Calculated properties

Task: estimate the vdW-DF2 result for Mg2NiCu in #225.
Answer: N(E) within ~0.2 eV of EF 0.437 states/eV per atom and ⟨vF⟩ 7.821 10⁵ m/s

Task: estimate the PBEsol result for HfNi4Au in #216.
Answer: N(E) within ~0.2 eV of EF 0.638 states/eV per atom, GH 100.7 GPa, polycrystalline Young's modulus (Hill) 261.5 GPa, C11 334.2 GPa, C12 156.8 GPa and C44 109.7 GPa